Simulation summary

We ran HSE06 ΔSCF on r2SCAN geometries on an O atom (neighbours Ga at 1.75 Å (which has 3 O), Ga at 1.90 Å (4 O), Zn at 1.96 Å (4 O); 2.95 Å from the defect) at an O vacancy (charge +2; the missing O was bonded to 2 In and 1 Ga; nearest metals In at 2.4 Å, Ga at 2.5 Å, In at 2.6 Å, Ga at 3.2 Å and In at 3.4 Å) in low-density a-InGaZnO₄ (ρ = 5.24 g/cm³) (remark: not checked against measurements; a learned potential made the glass; without the cell's charged background, about 0.2 eV higher per unit of positive charge) and found that its ΔBE(O 1s) relative to the O mean in the defect-free film is 1.38 eV.